Simulation summary

| Compound | Case | Method | Remark | log10(k_des/s⁻¹) at 200 °C | log10(k_des/s⁻¹) at 300 °C | log10(k_des/s⁻¹) at 400 °C |
|---|---|---|---|---|---|---|
| CH₃CH(CH₃)CH₃ on the mixed aluminum/ruthenium-terminated RuAl (110) surface | - | detailed balance with unit sticking on r²SCAN+rVV10//rev-vdW-DF2 | the same calculation in rev-vdW-DF2 missed its lab check on binding energies; the slab's lower magnetic state isn't used | 8.9 | 10.0 | 10.7 |
| Al(acac)I2 adsorbed on Al/Cu-terminated η2-CuAl(001) (axes b < c < a) | acac: acetylacetonate | detailed balance with unit sticking on r²SCAN+rVV10//rev-vdW-DF2 | the same calculation in rev-vdW-DF2 missed its lab check on binding energies; some starts fell apart, so it may be short-lived | -6.4 | -1.8 | 1.4 |
| AlH₃ on θ-CuAl₂(101), Al/Cu termination | - | detailed balance with unit sticking on r²SCAN+rVV10//rev-vdW-DF2 | the same calculation in rev-vdW-DF2 missed its lab check on binding energies | -2.1 | 1.1 | 3.3 |
| HCOOH adsorbed on Ir(100) | - | detailed balance with unit sticking on r²SCAN+rVV10//rev-vdW-DF2 | the same calculation in rev-vdW-DF2 missed its lab check on binding energies | 5.6 | 7.4 | 8.7 |
| CO2 adsorbed on Al-terminated D023-ZrAl3(110) | - | detailed balance with unit sticking on optB88-vdW//rev-vdW-DF2 | the same calculation in rev-vdW-DF2 missed its lab check on binding energies | 5.1 | 7.0 | 8.4 |
| cyclo[CH₂CH₂CH₂CH₂CH₂CH₂] adsorbed on Si/Ti-terminated C54-TiSi₂(131) (axes a < b < c) | - | detailed balance with unit sticking on rev-vdW-DF2 | this method missed its lab check on binding energies | 7.7 | 9.0 | 10.0 |